magnesium metastannate, (0001)-oriented film, ~10 Å thick by revPBE+D3 → E_vac − E_VBM 5.93 eV
HfZrSe4 [I-4m2], (100) surface, 7.9 Å film by HSE06 (remark: doubtful: the cell's symmetry or starting geometry may have kept it from a lower structure) → E_vac − E_VBM 5.88 eV